- α-cristobalite SiO2(101) with 4.9 NH2 per nm², etch step (*O)3Si(NH2) + HF(g) + NH3(g) → (*O)2SiF(NH2) + *OH + NH3(g) (HF breaking the Si-O back bond, with NH3 as the proton's relay), 1.63 nm² cell: r2SCAN+rVV10 (remark: not checked against measurements; the surface is metastable, as it has a lower form) ΔE_ads of the co-adsorbed reactant pair (negative if favorable) -1.37 eV, reaction energy from separated reactants to separated products -0.01 eV, net energy change from separated reactants to separated products at the best site located -0.58 eV, energy of reaction from infinitely separated reactants to surface-bound products prior to desorption -0.46 eV